Calculated properties

PET-OMAD-S (machine-learned potential) run on FeSe, sheet, -1% biaxial strain in its plane finished: lowest optical phonon at the zone centre (negative if imaginary) = 140.0 cm⁻¹
PET-OMat-S (machine-learned potential) run on MnIn2O4 [Fd-3m], +0.75% biaxial strain in the (001) plane finished: lowest optical phonon at the zone centre (negative if imaginary) = 76.84 cm⁻¹
GGA-PBEsol run on orthorhombic SnSi5 [Imm2], at 1 GPa finished: lowest optical phonon at the zone centre (negative if imaginary) = 81.46 cm⁻¹
GGA-PBEsol run on orthorhombic BC2N [P2221], -0.8% (010) biaxial strain finished: lowest optical phonon at the zone centre (negative if imaginary) = 690.2 cm⁻¹, mean electronic relative permittivity = 5.647
r²SCAN run on Ge3C2Si [P63/mmc] finished: lowest optical phonon at the zone centre (negative if imaginary) = -99.79 cm⁻¹
GGA-PBE run on orthorhombic magnesium fluoride (MgF2) [Pnma] finished: lowest optical phonon at the zone centre (negative if imaginary) = -100.2 cm⁻¹
rev-vdW-DF2 run on Bi2S3 [R-3m], +0.75% biaxial strain in the (0001) plane finished: lowest optical phonon at the zone centre (negative if imaginary) = 41.15 cm⁻¹
LDA run on orthorhombic Ga2AlAs3 [Imm2], +2% (001) biaxial strain finished: lowest optical phonon at the zone centre (negative if imaginary) = 77.42 cm⁻¹
SevenNet-l3i5 (machine-learned potential) run on tetragonal Al2GaAs3 [I-4m2], +1% (110) biaxial strain finished: lowest optical phonon at the zone centre (negative if imaginary) = 83.36 cm⁻¹
MACE-MPA-0+D3(BJ) (machine-learned potential) run on tetragonal CaZnO2 [P-4m2], +0.75% (001) biaxial strain finished: lowest optical phonon at the zone centre (negative if imaginary) = 166.0 cm⁻¹
PET-OMAD-S (machine-learned potential) run on trigonal ScIn2N3 [P3m1] finished: lowest optical phonon at the zone centre (negative if imaginary) = 68.82 cm⁻¹
GFN1-xTB (tight binding) run on tetragonal Pb5STe4 [I4/mmm] finished: lowest optical phonon at the zone centre (negative if imaginary) = -182.6 cm⁻¹